DFT results

Compound & Symmetry & Theory & Theoretical Eg [eV] & experiment \\
\hline
PdSrH₆ & R3̄m, No. 166 & revTPSS & 1.9 & - \\
ZrRh & Pm3̄m, No. 221 & DFT-HSE06 & 0.0 & ZrRh (phase not stated): band gap 0 eV (a metal, no gap) \\